Ba3NiSn2O9 (No. 164)
functional: r2SCAN+U
Ba 5d projected DOS at the Fermi level (states/eV per Ba atom): 0.022
Ni 3d projected DOS at the Fermi level (states/eV per Ni atom): 0.22
Sn 5s projected DOS at the Fermi level (states/eV per Sn atom): 0.010
Sn 5p projected DOS at the Fermi level (states/eV per Sn atom): 0.013
O 2p projected DOS at the Fermi level (states/eV per O atom): 0.51